Simulation summary

crystal  space group  system  functional  remark  result
interstitial H2O (molecular or as 2 OH) in a-In-Ga-Zn-O with In:Ga:Zn = 1:1:2  -  at a site beside a void where it rests at charge 0 as two hydroxyls, with O bonded to Ga at 1.86 Å, In at 2.21 Å, and O bonded to Zn at 1.96 Å, Zn at 2.11 Å, In at 2.22 Å, Fermi level at the conduction band minimum, against water vapour  DFT (r2SCAN)  a learned potential made the glass; not checked against measurements, and a related check on crystals missed; without dispersion; one site in one model  formation energy in charge state 0 -1.18 eV
Mo(110) (clean surface)  -  MoO2Cl2 adsorbed on a full inhibitor layer of (dimethylamino)trimethylsilane (bound by SiMe3(NMe2) → SiC5H14N* + ½ H2; 2.0 per nm²), 1.54 nm² cell  r2SCAN+rVV10  -  d_min(O_molecule–Mo_surface) 2.01 angstrom; precursor Mo height above the top non-hydrogen atom of the undisturbed layer -1.0 angstrom; net molecular charge in the adsorbed state (Bader partitioning) -0.99 e
(101) surface of α-cristobalite SiO2 with 4.9 NH2 groups per nm²  -  band of the antisymmetric N-H stretch of weakly hydrogen-bonded NH2 bonded to Si (7 modes per cell) at the reacting site before the step N-H* + HfCl4 → N-HfCl3* + HCl, 1.6 nm² cell  DFT (PBEsol)  such values missed their lab check in r2SCAN+rVV10; one of several forms of this termination  intensity-weighted band center in the harmonic approximation 3501 cm⁻¹
CH2NH/Al3Sc(111) with mixed Al/Sc termination  -  -  r2SCAN+rVV10//rev-vdW-DF2  the same calculation in rev-vdW-DF2 missed its lab check on binding energies  adsorption free energy in the harmonic approximation at 200 °C and 10 Pa -1.00 eV; adsorption free energy in the harmonic approximation at 300 °C and 10 Pa -0.74 eV; adsorption free energy in the harmonic approximation at 400 °C and 10 Pa -0.47 eV
sinoite (N2OSi2)  -  defect pair of O on the N site and the H interstitial, charge -1, spin 1/2, about C1 symmetry, nucleus: Si with 1 O at 1.63 Å and 3 N at 1.73 Å, 4.99 Å from the atom with the most spin  PBEsol on HSE06 geometries  this charge is never the stable one  ∫(ρ↑ − ρ↓) dV over the atom's Voronoi cell 0.011 electrons
gaseous SiMe3I  -  name: iodotrimethylsilane  CCSD(T)//ωB97X-D3(BJ)  not checked against measurements; the ion is at best metastable  E(neutral) − E(anion) at the optimised anion geometry (weakly bound fragments) 3.32 eV
wurtzite Al0.75Sc0.25N with Si on 6.25% of the cation sites and compensating vacancies on 2.08% of the cation sites  -  stress-free, one quasi-random Al32Sc12Si3N48 cell, uniform polarization reversal through the layered hexagonal structure  DFT (r2SCAN)  the same calculation in r2SCAN+rVV10 missed its lab check; real films switch at far lower fields  intrinsic coercive field from the maximum slope of the switching path, forward 20.3 MV/cm; intrinsic switching field from the maximum slope of the energy path, backward 21.6 MV/cm
clean Ge(100)-p(2×2) with buckled dimers  -  C atom (bonded to H and 2 C) of intact adsorbed acetylacetone (enol), coverage 0.78 per nm²  r2SCAN ΔSCF on r2SCAN+rVV10 geometries  -  BE(C 1s) relative to E_vac of the surface prior to adsorption (single-line experimental calibration) 288.50 eV
vanadium on W's site beside O on Se's site in free-standing monolayer 2H-WSe2  -  -  dielectric-dependent range-separated hybrid r2SCAN  such values missed their lab check  (0/-1) CTL above the VBM 0.99 eV; (0/-1) CTL below the CBM 1.59 eV; (0/-1) charge transition level relative to the vacuum level -4.78 eV
the gas-phase dissociative ionization e⁻ + ZnH(hmds) → Zn(hmds)⁺ + H + 2 e⁻  -  hmds: bis(trimethylsilyl)amido  r2SCAN-D4//ωB97X-D3(BJ)  not checked against measurements  reaction threshold energy from thermochemistry at 0 K 10.71 eV
host-network oxygen near the interface of a-In2O3 covered by a-HfO2  -  6.5 Å into the amorphous In2O3 from interface 2, total charge +1, reaction: O-H → H on another O, sought towards the channel's middle  HISS  one path at one site in one model; may include a change elsewhere in the stack; not checked against measurements  ETS − EFS 1.26 eV
GaInO4Zn  R3m  vacancy on the O sublattice, ordered model, (3 Ga + 1 Zn)-coordinated O site, charge +2  hybrid DFT (HSE06)  its small supercell probably lowers the symmetry; a lower structure may have been missed; this charge state may not be the stable one  vacancy–Ga distance (3 nearest Ga atoms) 2.16 angstrom; separation between the vacancy site and its nearest O neighbour 2.55 angstrom; d(vacancy–O) for the 2nd–4th nearest O 2.57 angstrom; separation between the vacancy and its 5th closest O atom 2.58 angstrom; separation between the vacancy site and its nearest Zn neighbour 2.59 angstrom; separation between the vacancy and its 6th closest O atom 2.61 angstrom